r2SCAN meta-GGA gives neutral F at an interstitial site in monoclinic ordered Ge$_{0.25}$Si$_{0.75}$O$_2$ [C2, no. 5] (24-atom cell) a maximum host-atom displacement of 0.787 Å.

DFT (PBEsol) gives neutral N at an interstitial site in rutile-type O$_2$Zr (24-atom cell) a net magnetic moment of the simulation cell (spin only) of 1 Bohr magnetons and a maximum spin magnetic moment on a single atom of 0.313 Bohr magnetons.